[HSE] MnPdP [P4/nmm], (100) surface, 7.3 Å film: spin polarisation in the vicinity of the Fermi level = 2.09 %, maximum local spin moment = 4.117 μ_B
[r²SCAN+D3(BJ)] Sn₂TaS₃Te₃ [Cm]: volume = 27.7 Å³/atom
[MVS] hafnium titanium carbide (Hf₃Ti₂C₅) [Immm], neutral vacant C site (site 3 of 3), 30-atom supercell: density of states N(E) averaged over approximately EF ± 0.4 eV = 0.154 states/eV per atom
[GGA-PBEsol] lutetium platinum silicide (LuPt₂Si₂) [P4/nmm]: density of states N(E) averaged over approximately EF ± 0.4 eV = 0.452 states/eV per atom
[GAM] Y4ZnSe3 [I4/mmm], Cl substituting for Se (site 1 of 2), 1 in 12: density of states N(E) averaged over approximately EF ± 0.4 eV = 0.486 states/eV per atom
[HISS] LaPtPdAl₂ intermetallic [P4/nmm]: density of states N(E) averaged over approximately EF ± 0.4 eV = 0.537 states/eV per atom
[GGA-PBEsol] FeRbS₂O₈ [P3̄], neutral vacant S site, 36-atom supercell (remark: not the ground state): maximum local spin moment = 3.910 μ_B
[AM05] Al8C3N4 [R-3m], Sn substituting for Al (next to 1 C and 3 N), 1 in 24: density of states N(E) averaged over approximately EF ± 0.4 eV = 0.052 states/eV per atom
[GGA-PBEsol] rubidium silver telluride (RbAg₃Te₂) [P3̄m1], neutral H interstitial, 36-atom supercell: total spin moment ms of the cell = 1 μ_B, maximum local spin moment = 0.166 μ_B
[LDA] manganese palladium oxide (MnPd₂O₆) [P3̄1m], 2D slab, number of layers: 2: magnetic moment = 0.33 Bohr magnetons per atom
[CAM-B3LYP] NbOBrI₂ [C2/m]: calculated largest spacing between adjacent energy levels near the Fermi level = 3.943 eV, calculated occupied-unoccupied gap = 3.943 eV
[LDA] VPt intermetallic [P4/mmm], (101) face, d_slab = 15.4 Å (remark: doubtful: it includes the strain energy of another functional's geometry): surface energy σ = 2.82 J/m^2
[GGA-PBEsol] NpOS [P4/nmm], (100) face, d_slab = 3.7 Å: maximum local spin moment = 2.608 μ_B
[HSE] potassium chromium sulfide (KCrS₂) [P3̄m1], (101̄0) face, d_slab = 9.3 Å: nearest-neighbor distance averaged over all atoms = 2.540 angstrom, slab thickness d between the centres of the outermost atoms = 8.080 angstrom, separation of the closest pair of atoms = 2.300 angstrom
[r²SCAN] RhAu₈ intermetallic [I4/mmm], (110) face, d_slab = 12.1 Å: calculated energy band gap = 0.00 eV
[GGA-PBEsol] La₂TeS₂ [Fddd]: formation enthalpy = -1.91 eV/atom
[optB88-vdW] zirconium titanium tantalum germanide (ZrTi₂TaGe₂) [P4mm]: density of states N(E) averaged over approximately EF ± 0.4 eV = 0.721 states/eV per atom
[r²SCAN+SOC] beta-MoGe₂, La dopant on a Mo site, substituted fraction x = 1/9: density of states N(E) averaged over approximately EF ± 0.4 eV = 0.299 states/eV per atom
[r²SCAN] RbPbSbCl6 [P312]: lattice parameter a = 7.268 angstrom, c = 6.987 angstrom
[MACE-MPA-0 (machine-learned potential)] CsCl-type AlPd, Ge dopant on an Al site, substituted fraction x = 1/16: substitutional energy = 1.31 eV
[GGA-PBEsol] Pt₇Pd intermetallic [Fm3̄m]: density of states N(E) averaged over approximately EF ± 0.4 eV = 1.524 states/eV per atom
[HSE] Ba2YAg3Bi4 [P-4m2], neutral Ag vacancy (5-fold site), 30-atom cell: density of states N(E) averaged over approximately EF ± 0.4 eV = 0.306 states/eV per atom
[r²SCAN] osmium bismuth selenide (OsBiSe) [P2₁/c], (100) face, d_slab = 12.0 Å: nearest-neighbor distance averaged over all atoms = 2.512 angstrom, slab thickness d between the centres of the outermost atoms = 10.35 angstrom, separation of the closest pair of atoms = 2.354 angstrom
[PET-OMat-S (machine-learned potential)] Mg₃AuZn₂ intermetallic [P4/mmm]: elastic stiffness coefficient c44 = 42.01 GPa, Poisson's ratio (Voigt–Reuss–Hill average) = 0.336
[r²SCAN+D3(BJ)] Ti₂Te₂P [R3̄m], 2D slab, number of layers: 3: nearest-neighbor distance averaged over all atoms = 2.592 angstrom, z_max − z_min of the atomic positions = 25.50 angstrom, mean interlayer d-spacing = 9.611 angstrom
[vdW-DF3-opt2] Ba₅Zn₄Ga intermetallic [P4/mmm], (101) face, d_slab = 11.7 Å (remark: doubtful: it includes the strain energy of another functional's geometry): surface energy σ = 0.69 J/m^2
[PET-OMat-S (machine-learned potential)] manganese silicide (MnSi₂) [I4/mmm]: volume = 11.8 Å³/atom
[HISS] silver zinc aluminum sulfide (AgZn₂AlS₄) [I4̄2m]: calculated largest spacing between adjacent energy levels near the Fermi level = 3.642 eV, calculated occupied-unoccupied gap = 3.642 eV
[BEEF-vdW] Ni₆SbTe₂ [I4mm], (100) face, d_slab = 3.8 Å: vacuum work function = 4.67 eV
[GGA-PBEsol] orthorhombic LaInO3 [Pnma]: calculated largest spacing between adjacent energy levels near the Fermi level = 2.878 eV, calculated occupied-unoccupied gap = 2.878 eV
[HSE] cobalt gallium carbide (Co₅GaC₂) [Immm] (remark: not the ground state): magnetic moment = 0.93 Bohr magnetons per atom
[LDA] SrCaAg intermetallic [I4mm]: volume = 30.2 Å³/atom